First-principles data

Q: What does r2SCAN give for monoclinic O8Ti3Zn2 (space group #12)?
A: The volume per atom is 11.1 Å³ per atom.

Task: estimate the r2SCAN result for LaCuGa3 (space group I-4m2).
Answer: resistivity–mean free path product along the worst axis 20.3 ×10⁻¹⁶ Ω m²

Task: estimate the r2SCAN result for rhombohedral Ag6F8Rh (space group #166).
Answer: CIE L* 43, a* 3, b* coordinate in CIELAB colour space 0.00 and colour coordinate C* (CIELAB) 3

Task: estimate the r2SCAN result for Ni2Rh2GeSi (space group P4mm).
Answer: enthalpy of formation -0.54 eV/atom

Q: What does r2SCAN give for monoclinic ClLaO4S (space group #14)?
A: The elastic tensor component C46 is -5.1 GPa.

Task: estimate the r2SCAN result for tetragonal AlAu3Ba2Sn4 (space group #115).
Answer: calculated fundamental gap including spin–orbit effects 0.00 eV

Q: What does r²SCAN+U give for CaCu(SeO3)2 (space group C2/c)?
A: The avg. Bader vol. (Ca) is 12.2 Å^3, the avg. Bader vol. (Cu) is 10.9 Å^3, the avg. Bader vol. (Se) is 14.5 Å^3 and the avg. Bader vol. (O) is 14.9 Å^3.

Q: What does r2SCAN give for rhombohedral F6Na2RbSb (space group #146)?
A: The volume per atom is 16.0 Å³ per atom.

Q: What does r2SCAN give for LaAg3F12 (space group R-3c)?
A: The volume per atom is 13.5 Å³ per atom.

Task: estimate the r²SCAN+U result for tetragonal MnO4Sn (space group #119).
Answer: CIE L* 47, a* 10, b* coordinate in CIELAB colour space -10 and colour coordinate C* (CIELAB) 14

Q: What does r2SCAN give for monoclinic O9Se3Y (space group #9)?
A: The n(Y 4d) per atom summed over filled states is 1.1, the yttrium 4d band centre (filled states only, valence band top at zero) is -3.42 eV, the n(Se 4p) per atom summed over filled states is 1.8, the selenium 4p band centre (filled states only, valence band top at zero) is -5.09 eV, the n(O 2p) per atom summed over filled states is 4.8 and the oxygen 2p band centre (filled states only, valence band top at zero) is -2.47 eV.

Q: What does r2SCAN give for monoclinic ErKP2S7 (space group #14)?
A: The bulk/shear modulus ratio is 1.86, the longitudinal sound velocity is 3.63 km s⁻¹, the transverse elastic wave velocity v_t is 2.03 km s⁻¹, the mean sound velocity v_m is 2.26 km s⁻¹, the Debye temperature (Θ_D) is 233 K and the glass limit of κ_lat is 0.51 W m⁻¹ K⁻¹.

Q: What does r2SCAN give for HoMn6Sn6 (space group P6/mmm)?
A: The electric field gradient (EFG) V_zz at manganese nuclei is -3.87 ×10²¹ V/m², the EFG asymmetry (Mn) is 0.55, the absolute value of eQV_zz/h at the manganese nucleus is 30.9 MHz and the highest-frequency Mn NQR line is 8.80 MHz.

Task: estimate the HSE06 result for Ba3PdAs2 (space group Pnma).
Answer: calculated smallest valence-to-conduction band separation at the same k-point 0.85 eV and calculated fundamental gap including spin–orbit effects 0.79 eV

Q: What does r2SCAN give for orthorhombic Nb5Pd (space group #65)?
A: The B_0 is 185 GPa.

Task: estimate the r2SCAN result for monoclinic Co2La4Sn (space group #9).
Answer: avg. Bader vol. (La) 25.9 Å^3, avg. Bader vol. (Co) 24.4 Å^3 and avg. Bader vol. (Sn) 37.6 Å^3

Q: What does r2SCAN give for hexagonal CeH9Re (space group #194)?
A: The reflectivity (450 nm) is 12 %, the reflectivity (550 nm) is 12 %, the reflectivity (633 nm) is 11 % and the reflectivity (650 nm) is 11 %.

As measured, MnTe2 (Pa-3) has a density of 6.15 g/cm³ (from lattice constant) and a bulk modulus of 32.4 GPa (pyrite).
Task: estimate the r²SCAN+rVV10 result for pyrite-type manganese ditelluride.
Answer: rigidity modulus 28.9 GPa, Young's modulus of elasticity 71.1 GPa, Poisson's ratio (μ) 0.23, ρ_calc 6.28 g/cm^3, modulus of hydrostatic compression 43.9 GPa and elastic anisotropy index Aᵁ 0.00

Task: estimate the r²SCAN+rVV10 result for monoclinic NbTe4Ti (space group #10).
Answer: n(Ti 3d) per atom summed over filled states 2.9, centroid of the occupied Ti 3d PDOS (E_F = 0) -2.29 eV, n(Nb 4d) per atom summed over filled states 4.3, centroid of the occupied Nb 4d PDOS (E_F = 0) -2.72 eV, n(Te 5s) per atom summed over filled states 1.8 and centroid of the occupied Te 5s PDOS (E_F = 0) -11.35 eV

Task: estimate the r²SCAN+rVV10 result for cubic AuBaP (space group #198).
Answer: effective mass of electrons 0.52 m0

Task: estimate the r2SCAN result for tetragonal Ni2PtRh5 (space group #139) (remark: metallic, and in good metals electrons carry most of the heat).
Answer: bulk/shear modulus ratio 1.97, longitudinal sound velocity 5.76 km s⁻¹, transverse elastic wave velocity v_t 3.17 km s⁻¹, mean sound velocity v_m 3.53 km s⁻¹, Debye temperature (Θ_D) 443 K and glass limit of κ_lat 1.2 W m⁻¹ K⁻¹

Q: What does r2SCAN give for hexagonal InRhZn (space group #189)?
A: The Rh 4d partial density of states at the Fermi level per eV per Rh atom is 0.49, the Zn 3d partial density of states at the Fermi level per eV per Zn atom is 0.013, the In 5s partial density of states at the Fermi level per eV per In atom is 0.099 and the In 5p partial density of states at the Fermi level per eV per In atom is 0.37.

Q: What does r2SCAN give for monoclinic BaMg11Pd (space group #12)?
A: The calculated band-gap energy is 0.00 eV.

Q: What does r²SCAN shifted to the HSE06 gap give for monoclinic As2InNaO7 (space group #15)?
A: The refractive index at 589 nm nearly normal to the ab plane is 1.73, the n (λ = 589 nm, E at 6° to a) is 1.75 and the refractive index n_b at 589 nm is 1.76.